First-principles data

Formula & Case & Theory & Remark & Result \\
\hline
amorphous In_5Ga_1Zn_3O_x & - & r2SCAN & a learned potential made the glass & proportion of In atoms with CN = 4 1 %; proportion of In atoms with CN = 5 45 %; proportion of In atoms with CN = 6 54 %; proportion of In atoms with CN = 7 0 % \\
surface-hydroxylated m-ZrO$_{2}$(-111) (4.5 OH_br/nm²) & surface Zr atom (bonded to 6 O, and to O of the adsorbate; 1.6 Å below the adsorbate-free surface's top heavy atom) beside reacted tBuCOOH (split into C5H9O2 (on Zr) and H (on O)), adsorbate coverage of 0.75 per nm² & r2SCAN ΔSCF on r2SCAN+rVV10 geometries & its lab check passed, but had no case like this; its calibration, in a metal, may not carry over; other products may be lower; less sure for a transition metal in a compound & Zr 3d5/2 XPS binding energy referred to the vacuum level of the surface before adsorption and calibrated to a single measured peak 186.08 eV \\